DFT results

Q: What does r2SCAN+rVV10 give for the band of the symmetric Si-O stretch of O bonded to C and Si (mixed with the Si-C stretch of CH2 bonded to C and Si; one mode per cell) at the reacting site after the step Si-H* + Si(nPr)(OMe)3 → Si-Si(nPr)(OMe)2* + MeOH on H/Si(100)-(2×1) at 1 ML coverage (one H on each dimerized Si) (1.2 nm² cell) (remark: the product may have lower forms)?
A: The mean length of the stretching bonds is 1.645 Å, the Cartesian force constant between the bond's two atoms (along the bond) is 23.6 eV/Å² and the share of the named motion in the band is 39 %.